[r2SCAN] LaAl4Si3 (space group P-6m2): net magnetization = 0.0 Bohr magnetons per atom
[r2SCAN] InSi (space group #66): net magnetization = 0.0 Bohr magnetons per atom
[r2SCAN] La₂InAl (space group #225): net magnetization = 0.0 Bohr magnetons per atom
[r²SCAN+rVV10] Na₁₅Sn₄ReO₁₈F₂ (space group #2): net magnetization = 0.0 Bohr magnetons per atom
[r2SCAN] Cu2HfO3 (space group R3c): net magnetization = 0.0 Bohr magnetons per atom
[r2SCAN] Al₃C₂N (space group #186): net magnetization = 0.0 Bohr magnetons per atom
[r2SCAN] ZrNb3Mn6Fe2 (space group P3m1): net magnetization = 0.0 Bohr magnetons per atom
[r2SCAN] ZnIn₂GeN₄ (space group #31): net magnetization = 0.0 Bohr magnetons per atom
[r2SCAN] Cu₂IrO₅ (space group #52): net magnetization = 0.0 Bohr magnetons per atom
[r²SCAN+rVV10] KSbO₂ (space group #15): net magnetization = 0.0 Bohr magnetons per atom
[r2SCAN] MoTcO₅ (space group #15): net magnetization = 0.0 Bohr magnetons per atom
[r2SCAN] MnHfTi₃N₄ (space group #129): net magnetization = 0.0 Bohr magnetons per atom
[r²SCAN+rVV10] Li₂Tl₂SiTe₄ (space group #72): net magnetization = 0.0 Bohr magnetons per atom
[r2SCAN] LiMnCrS₃ (space group #161): net magnetization = 0.5 Bohr magnetons per atom
[r²SCAN+rVV10] SmPtGeBr₇ (space group #72) (remark: 4f moments left out): net magnetization = 0.0 Bohr magnetons per atom
[r2SCAN] Mn₂NiAl₃ (space group #123): net magnetization = 0.0 Bohr magnetons per atom
[r²SCAN+rVV10] FeRuP₃ (space group #62): net magnetization = 0.0 Bohr magnetons per atom
[r2SCAN] RhO₂ (space group #164) (remark: the magnetic order is undecided): net magnetization = 0.0 Bohr magnetons per atom
[r2SCAN] CdSc₂O₄ (space group #227): net magnetization = 0.0 Bohr magnetons per atom
[r²SCAN+rVV10] ScVAsSe2 (space group P4/nmm): net magnetization = 0.0 Bohr magnetons per atom
[r2SCAN] LaCu2Au4 (space group P42/ncm): net magnetization = 0.0 Bohr magnetons per atom
[r²SCAN+U] BaCoInO₄ (space group #1): net magnetization = 0.0 Bohr magnetons per atom
[r2SCAN] Mn₅Pd₄Ga₃ (space group #123): net magnetization = 0.2 Bohr magnetons per atom
[r2SCAN] Na₃FeSc₂Ir₂O₉ (space group #160): net magnetization = 0.0 Bohr magnetons per atom
[r2SCAN] Zr2SiN4 (space group P212121): net magnetization = 0.0 Bohr magnetons per atom
[r2SCAN] MnRhSi (space group #62): net magnetization = 1.3 Bohr magnetons per atom
[r2SCAN] Fe₂AlGe (space group #139): net magnetization = 0.0 Bohr magnetons per atom
[r²SCAN+rVV10] Y₂Rh₃AuCd₂ (space group #115): net magnetization = 0.0 Bohr magnetons per atom
[r²SCAN+rVV10] Sb₂SiS₅ (space group #15): net magnetization = 0.0 Bohr magnetons per atom
[r2SCAN] YFe₁₀Ge₂ (space group #139): net magnetization = 2.0 Bohr magnetons per atom
[r²SCAN+rVV10] LaBiRuO5 (space group P2/m): net magnetization = 0.0 Bohr magnetons per atom
[r2SCAN] BaAgZnO3 (space group P1): net magnetization = 0.0 Bohr magnetons per atom